compound & system & method & remark & number of tail bonds in the gauche conformation [per cell] & average number of bonds to the surface [per molecule] & mean molecule–substrate oxygen–tin bond distance [Å] \\
\hline
uncovered (110) surface of SnO$_{2}$ with the rutile structure & ordered monolayer of the alcohol C4H10O (R-OH → RO* + H*, R = butyl, H* on a surface anion), 4.66 molecules/nm², 2 per cell & rev-vdW-DF2 & sensitive to the slab's thickness; protons moved, so the layer isn't quite the equation's product & 0 & 1 & 2.17 \\